According to r2SCAN+DMFT at 600 K, paramagnetic, Ba3Nb5O15 (P4/mbm, #127) has a m*/m_DFT from DMFT of 1.09, a Sommerfeld constant per formula unit calculated within DMFT of 7.6 mJ/(mol K²), a max. local √⟨m_z²⟩ (DMFT) of 1.36 Bohr magnetons, a largest screened local moment along one axis from paramagnetic DMFT of 0.07 Bohr magnetons and a DMFT bandgap Eg in the PM phase of 0.0 eV.
According to PBEsol+DMFT at 600 K, paramagnetic, Ca5Ru2N6 (C2/c, #15) has a m*/m_DFT from DMFT of 1.14, a Sommerfeld constant per formula unit calculated within DMFT of 11.5 mJ/(mol K²), an instantaneous local moment (DFT+DMFT) of 1.58 Bohr magnetons, a long-time local moment from DMFT of 0.19 Bohr magnetons and a DMFT bandgap Eg in the PM phase of 0.0 eV.